When the hcp Ru(0001) / 4 atomic planes of bcc Ta(110) / hcp Ru(0001) junction (listed from the bottom up, matched at 11:9:11 surface cells, strained by up to 0.1%, each crystal's close-packed rows turned from the last one's by 5° then 5°) is calculated with r2SCAN (remark: an idealized interface), the interfacial separation between Ta and the underlying Ru is 2.28 angstrom and the smallest nearest-neighbour Ru–Ta separation between the lower ruthenium crystal and the tantalum is 2.57 angstrom.